When hexafluorobutadiene adsorbed on bare bixbyite In2O3(111) (molecular adsorption, coverage 0.56 nm⁻²) is calculated with r2SCAN+rVV10 (remark: electrons probably enter the slab's conduction band, so it's sensitive to the cell and method; a lower structure may have been missed; a bond of the surface opens), the Q_Bader(adsorbate), net is 1.00 e and the adsorption-induced vacuum level shift is -0.22 eV.
We ran ωB97M-V//PBE0-D3(BJ) on the gas-phase reaction SiCp(OMe)3 → Si(OMe)3 + Cp (remark: not checked against measurements) and found that its bond strength as the dissociation enthalpy at T = 298 K is 341.6 kJ/mol, its free energy change ΔG for the reaction at 298 K, 1 bar is 282 kJ/mol, its free energy change ΔG for the reaction at 500 K, 1 bar is 242 kJ/mol and its free energy change ΔG for the reaction at 700 K, 1 bar is 202 kJ/mol.